r2SCAN+U shifted to the HSE06 gap run on CeVSbO6 (P-31c) finished: refractive index at 589 nm (E ⊥ c) = 2.30, c-axis refractive index at 589 nm = 2.35
HSE06 hybrid DFT run on VO2 (Cc) finished: largest magnitude of the magnetisation integrated over one V-centred atomic sphere = 0.80 μB
r2SCAN meta-GGA run on La3Ir2Zn3 (Cmcm) finished: nearest-neighbour Ir–Zn distance = 2.59 Å, nearest-neighbour La–Zn distance = 3.00 Å, nearest-neighbour La–Ir distance = 3.03 Å
r2SCAN+rVV10 run on RbAgAl2I8 (P-3) finished: average Bader volume per Rb atom = 33.9 Å3, average Bader volume per Ag atom = 20.9 Å3, average Bader volume per Al atom = 6.8 Å3, average Bader volume per I atom = 50.2 Å3
r2SCAN meta-GGA run on YHf3Ir2 (Pmc21) finished: average Bader volume per Y atom = 15.4 Å3, average Bader volume per Hf atom = 15.5 Å3, average Bader volume per Ir atom = 31.7 Å3
r2SCAN+U+rVV10 run on CeNiBr6 (P-31m) finished: asymptotic Curie temperature = -1.6 K
r2SCAN+U+rVV10 run on Cr3SeI6Br (P3m1) finished: magnetic moment per atom = 0.82 Bohr magnetons per atom
r2SCAN+rVV10 run on C5H11CoNO7S (P21) finished: magnetic moment per atom = 0.12 Bohr magnetons per atom